DFT results

* BaAl2TiO6 (space group P4/mmm): r²SCAN CBM effective mass 1.05 mₑ
* ordered Ge<sub>0.75</sub>Si<sub>0.25</sub> (space group C2/m), +1% uniaxial strain along [100]: PBEsol (remark: doubtful: the gap is so narrow that the bands may be inverted) CBM effective mass 0.11 mₑ
* Bi<sub>2</sub>RbCsO<sub>5</sub> (space group P1): r²SCAN (remark: doubtful) CBM effective mass 1.46 mₑ
* SiSe<sub>2</sub> (space group P-3m1): M06-SX CBM effective mass 0.30 mₑ
* GaB<sub>4</sub>AsSb<sub>4</sub> (space group R3m): PBEsol CBM effective mass 0.31 mₑ
* Cs3SO4H (space group P-43m), +2% uniaxial strain along [111]: TASK CBM effective mass 0.61 mₑ
* MgNa<sub>2</sub>GeS<sub>4</sub> (space group I-42m): TASK CBM effective mass 0.71 mₑ
* Cd4HgZnTe6 (space group P3m1): PBEsol (remark: doubtful: the gap is so narrow that the bands may be inverted) CBM effective mass 0.03 mₑ
* Si<sub>2</sub>H<sub>2</sub>Cl<sub>4</sub> (space group P2<sub>1</sub>/c): HSE06+D3 CBM effective mass 1.55 mₑ
* WMo2Se6 (space group P-6m2), +1.5% biaxial strain in the (0001) plane: HSE06+D3 CBM effective mass 0.61 mₑ
* ordered GaSe<sub>0.75</sub>S<sub>0.25</sub> (space group P6<sub>3</sub>mc): AK13 (remark: doubtful) CBM effective mass 0.33 mₑ
* CCl<sub>2</sub>F<sub>3</sub>I (space group Cmce): r2SCAN+D3(BJ) (remark: doubtful) CBM effective mass 3.36 mₑ
* MgCdHg2Se4 (space group P3m1), P3m1 order with 30% unlike pairs: r²SCAN (remark: doubtful: the gap is so narrow that the bands may be inverted) CBM effective mass 0.04 mₑ
* BaCa3Se4 (space group Cmmm): PBEsol (remark: doubtful) CBM effective mass 0.39 mₑ
* NbBi<sub>3</sub>O<sub>7</sub> (space group C222<sub>1</sub>), +2.4% biaxial strain in the (010) plane, other dimensions held: PBEsol CBM effective mass 0.57 mₑ
* Mg<sub>6</sub>S<sub>5</sub>Te (space group C2): PBEsol CBM effective mass 0.26 mₑ
* KLaSn2O6 (space group I-42m), +2% biaxial strain in the (001) plane, other dimensions held: r²SCAN CBM effective mass 0.32 mₑ
* C<sub>2</sub>H<sub>6</sub>Cl<sub>5</sub>TaTe (space group Cmc2<sub>1</sub>), at 4 GPa: r2SCAN+D3(BJ) (remark: doubtful) CBM effective mass 2.89 mₑ
* C<sub>2</sub>Cl<sub>4</sub>N<sub>3</sub>Sb (space group Cmcm): rVV10 CBM effective mass 0.75 mₑ
* Mo2VReTe8 (space group Imm2), +2% biaxial strain in the (010) plane, other dimensions held: r2SCAN+rVV10 (remark: doubtful: the gap is so narrow that the bands may be inverted) CBM effective mass 1.55 mₑ
* SnIn<sub>4</sub>Se<sub>4</sub> (space group Pa-3): r2SCAN+D3(BJ)-ATM CBM effective mass 0.14 mₑ
* BeKP (space group P6<sub>3</sub>/mmc): optPBE-vdW CBM effective mass 0.44 mₑ
* kesterite ZnCu<sub>2</sub>SiS<sub>4</sub>, on the lattice of Cu2ZnGeS4: HSE06 CBM effective mass 0.23 mₑ
* Cd2ZnSe2Te (space group P3m1): LDA CBM effective mass 0.05 mₑ